[r2SCAN meta-GGA] Mo3Ni2 (No. 12): softest optical mode frequency at q = 0 (negative if unstable) = 129.9 cm-1
[DFT (PBEsol)] Mo2PtNi (No. 25) (remark: without LO-TO splitting): highest optical phonon frequency at Γ = 243 cm-1
[PET-OMat-S (machine-learned potential)] CaCuO2 (No. 123), +0.8% isotropic strain within the (110) plane: cell volume per atom = 12.2 Å³/atom
[HSE06 hybrid DFT] LaRhGa (Amm2): N(E) within ~0.4 eV of EF = 0.562 states/eV per atom
[LDA+SOC] ZrSn2S5Se (No. 156), +1.6% isotropic strain within the (0001) plane: calculated E_gap = 0.66 eV
[HSE06 hybrid DFT] InB3N4 (No. 115) (remark: doubtful): effective mass of electrons = 0.75 mₑ
[PBEsol+D3(BJ)] InAl2N3 (No. 156), -1.5% [0001] uniaxial strain: cell volume per atom = 11.9 Å³/atom
[HSE06 hybrid DFT] Al2BNP2 (No. 8) (remark: doubtful: it includes the strain energy of another functional's geometry): E_form = -0.65 eV per atom
[BEEF-vdW] VIr3 (Pm-3m), at 9 GPa: softest optical mode frequency at q = 0 (negative if unstable) = 125.7 cm-1
[DFT (PBEsol)] scandium disilicide (No. 63): room-temperature resistivity = 14.5 uOhm cm
[SevenNet-l3i5 (machine-learned potential)] MgAgSe2O6 (C2/m): softest optical mode frequency at q = 0 (negative if unstable) = 78.02 cm-1
[HSE06 hybrid DFT] IrNiCu (I4mm), at 10 GPa: calculated E_gap = 0.00 eV
[r2SCAN meta-GGA] Cs4Sn3PbSb4 (No. 156), -0.8% isotropic strain within the (10-10) plane: elastic strain energy = 0.592 meV/atom, half-trace of the in-plane stress tensor (compression negative) = -0.280 GPa
[HSE06 hybrid DFT] Zr3PdAl3Ge2 (No. 189): calculated E_gap = 0.00 eV
[r2SCAN meta-GGA] tetragonal zircon BiVO4 (I41/amd), +1.5% biaxial strain in the (001) plane: softest optical mode frequency at q = 0 (negative if unstable) = 47.34 cm-1
[mBEEF] rock-salt SrSe (Fm-3m), -2.4% biaxial strain in the (001) plane: elastic strain energy = 14.18 meV/atom, half-trace of the in-plane stress tensor (compression negative) = -3.012 GPa